Ba3TaN3Cl2 in #185
functional: r²SCAN
elastic stiffness C11: 104 GPa
elastic stiffness C12: 39.7 GPa
elastic stiffness C13: 34.0 GPa
elastic stiffness C33: 100 GPa
elastic stiffness C44: 25.3 GPa

Co2NiZnN in #123
functional: r²SCAN
real part ε_1 of the complex permittivity for 633 nm light: 2.9
imaginary part of the relative permittivity at 633 nm: 20